The reaction BuSH → SBu* + H* (by S-H scission, opening one of the surface's Si-Ge bonds; BuSH = butanethiol) on H-covered Si0.5Ge0.5(100)-(2×1) in which both atoms of every dimer carry one H each (A = 1.22 nm² per cell) was studied in r2SCAN+rVV10 (remark: one random arrangement of the alloy), where its d(H–Ge) of the new bond in the product equals 1.53 angstrom and its d(S–Si) of the new bond in the product equals 2.14 angstrom. Within r2SCAN+rVV10, the reaction H2(g) + Cl* → H* + HCl(g) (exchange with a surface group; the two bonds swap partners) at a surface Ge atom on Ge(111)-Cl surface (A = 1.25 nm² per surface cell) is found to have a d(H-Ge) of the new bond, product of 1.53 angstrom.